[PBEsol+DMFT] rhombohedral Pt6Co7 (#166): long-time d-shell moment in the paramagnet (maximum over sites) = 1.309 μ_B, largest instantaneous d-electron local moment = 1.788 μ_B, quasiparticle mass enhancement = 2.894
[MS-PBEl] PdTe2 (P-3m1), Ga substituting for Pd, 1 in 9 (remark: doubtful: it includes the strain energy of another functional's geometry): substitution energy E_sub = 0.93 eV
[HSE06] WC-type TaN, As on the Ta site, 1 in 18: density of states N(E) averaged over approximately EF ± 0.4 eV = 0.072 states/eV per atom
[HSE06] tetragonal Cu2Au3Ge (#123), (110) surface plane, 6.6 Å film (remark: doubtful: it includes the strain energy of another functional's geometry): surface energy per unit area = 0.86 J/m²
[HSE06] tetragonal Co3Fe4 (#139), (100) surface plane, 5.6 Å film (remark: doubtful: the cells may be in different spin or electronic states, so their differences needn't come from the stated change): density of states N(E) averaged over approximately EF ± 0.2 eV = 0.284 states/eV per atom, spin polarisation near the Fermi level = -25.85 %, largest on-site spin moment = 3.489 μ_B
[GGA-PBEsol] SrYAuSe3, (010) film, about 8 Å thick (on the ordered crystal's own axes): cell length a = 8.177 Å, b lattice parameter = 9.281 Å, average nearest-neighbor distance ⟨dNN⟩ = 2.633 Å, vertical distance between the top and bottom atoms = 7.084 Å
[r2SCAN+rVV10] monoclinic VMgO2 (#12): theoretical maximum bandgap in the neighbourhood of the Fermi energy = 1.539 eV, theoretical highest occupied to lowest unoccupied eigenvalue gap = 1.539 eV
[GGA-PBEsol] orthorhombic RhCo4SrP2 (#71): V/N = 13.5 Å³/atom